{"formula": "MgZnO2 (Pmc21) with Sb on 6.25% of the Mg sites (1.3×10²¹ cm⁻³)", "case": "ordered alloy, periodic array of neutral dopants, at the undoped r2SCAN lattice, site symmetry m, no spin-orbit coupling", "xc": "TASK on r2SCAN geometries", "remark": "not checked against measurements; another form is close in energy, and other methods may prefer it", "band-unfolding weight on the Fermi surface [%]": 50, "Sb-projected weight of the band at E_F [%]": 25, "replaced-atom character of the undoped band at the Fermi surface [%]": 0.5}